Simulation summary

crystal	space group	system	theory	remark	surface energy γ [J/m^2]
BaAgCuSb2	P4/nmm	(100) surface, 9.4 Å film	HISS	doubtful: it includes the strain energy of another functional's geometry	0.68
Ti4CoSn	P4/mcc	(101) face, 8.0 Å thick	DFT (r2SCAN)	-	1.53
Hf5Ga	Cmmm	(010) face, 6.5 Å thick	DFT-LDA	doubtful: it includes the strain energy of another functional's geometry	2.18
Cr5Mn	C2/m	(100) surface, 12.6 Å film	DFT (PBEsol)	doubtful	3.68
La3NPBi	P21/m	(110) face, 7.7 Å thick	PET-OMat-S (machine-learned potential)	-	0.62
Zr4CoPd	P4/mcc	(101) surface, 8.2 Å film	SG4	doubtful: it includes the strain energy of another functional's geometry	1.98
Hf3SiN	Cmcm	(110) face, 6.4 Å thick	r2SCAN+SOC	doubtful: it includes the strain energy of another functional's geometry	2.36
TaW3N4	P-6m2	(11-20) face, 5.7 Å thick	hybrid DFT (HSE06)	doubtful: it includes the strain energy of another functional's geometry	2.09
TaPd	P4/nmm	(110) face, 9.3 Å thick	r2SCAN+SOC	doubtful: it includes the strain energy of another functional's geometry	2.28
VFePt2	Pmmn	(100) face, 8.6 Å thick	DFT (r2SCAN)	doubtful	1.97
Pt5Pd	P4/mmm	(110) surface, 7.8 Å film	DFT-LDA	doubtful: it includes the strain energy of another functional's geometry	2.55
ScZnSn	Pnma	(100) face, 13.3 Å thick	PET-MAD-S 1.6 (machine-learned potential)	-	1.39
Y3Pd2Ga3Ge	P-62m	(10-10) surface, 12.7 Å film	DFT (r2SCAN)	-	1.38
Sc6Sn2O	Fm-3m	(111) face, 5.1 Å thick	DFT-LDA	doubtful: it includes the strain energy of another functional's geometry	1.48
VPt3	P21/m	(100) face, 9.4 Å thick	hybrid DFT (HSE06)	doubtful: it includes the strain energy of another functional's geometry	2.02
HfZr2Cu	P4/mmm	(110) surface, 8.9 Å film	HISS	doubtful: it includes the strain energy of another functional's geometry	1.82
AgAl3	P4/nmm	(001) face, 15.8 Å thick	DFT (r2SCAN)	-	1.17
RbSmC2O6	C2/c	(001) surface, 6.7 Å film	DFT (PBEsol)	-	0.31
Be2SeTe	I-42d	(110) face, 7.6 Å thick	DFT (PBEsol)	-	0.55
ThAsS	P4/nmm	(101) face, 7.2 Å thick	PET-OMat-S (machine-learned potential)	-	0.78
CsTlO2	R-3m	(11-20) face, 7.1 Å thick	DFT (r2SCAN)	-	0.26
SrO3	Aea2	(100) face, 17.6 Å thick	MACE-MPA-0+D3(BJ) (machine-learned potential)	-	0.58
FeRh5Ga4	P4/mmm	(110) face, 6.3 Å thick	DFT (r2SCAN)	-	1.59
AuCu5	Cmmm	(100) surface, 11.0 Å film	r2SCAN+D3(BJ)+SOC	doubtful: it includes the strain energy of another functional's geometry	2.10